First-principles data

At the HSE06 level, cubic Be4 O3 Te1 in P4̄3m, no. 215 (remark: doubtful: it includes the strain energy of another functional's geometry) shows an energy of mixing from BeTe and BeO in the F-43m structure of 801.3 meV/atom.